tetragonal La2TiZnAs2O2 in P-4m2
functional: PBEsol
formation energy: -1.96 eV per atom

rhombohedral cadmium indium tantalum oxide Cd2InTaO6 in R3
functional: r²SCAN-L
hole mass (harmonic mean over directions): 3.255 m_e

Sn2S2TeSe in Pmc21
functional: r²SCAN+D3(BJ)
density of states within about 0.4 eV of the Fermi level: 0.115 states/eV per atom

LaNi2Ga in P63/mmc
functional: HISS
density of states within about 0.2 eV of the Fermi level: 0.513 states/eV per atom

trigonal Ni-Au-Cu-Sn compound Ni2Au3CuSn6 in P-31c, at 8 GPa
functional: PBEsol
calculated band gap: 0.00 eV

rhombohedral Al5N3PAs in R3m
functional: PET-MAD-S 1.6 (machine-learned potential)
volume: 14.1 Å³ per atom

tetragonal Ru-Co compound Ru3Co2 in I4/mmm, +1.2% uniaxial strain along [001]
functional: r²SCAN
remark: doubtful: it relaxed to a cell whose proportions differ from the given one's by over 8%
density of states within about 0.2 eV of the Fermi level: 1.019 states/eV per atom
spin polarisation near the Fermi level: -23.45 %
largest spin moment on one atom: 2.047 μB
orbital moment of the most magnetic element: 0.079 μB
energy relative to the unstrained cell: 1.137 meV/atom
uniaxial stress, positive in tension: 1.930 GPa

tetragonal Mn-Cu-Zn compound MnCuZn6 in P4/mmm, +1% biaxial strain in the (001) plane
functional: PBEsol+SOC
density of states within about 0.2 eV of the Fermi level: 0.332 states/eV per atom
largest spin moment on one atom: 2.979 μB
largest orbital moment on one atom, in size: 0.012 μB

tetragonal V-Cr-Pt compound VCrPt6 in P4/mmm, -1.5% biaxial strain in the (001) plane
functional: PBEsol
magnetic moment: 0.49 μB per atom

trigonal In-Ag-Au-Sn compound In2AgAu3Sn3 in P3m1, +6.75% shear strain between [11-20] and [0001]
functional: OFR2
remark: doubtful
density of states within about 0.2 eV of the Fermi level: 0.317 states/eV per atom

trigonal yttrium lutetium lanthanum oxide YLuLa2O6 in P-3m1
functional: SG4
electron effective mass: 0.48 electron masses

cubic Li-Bi compound LiBi in Pm-3m
functional: LDA
density of states within about 0.2 eV of the Fermi level: 0.339 states/eV per atom
mean Fermi velocity: 14.40 10⁵ m/s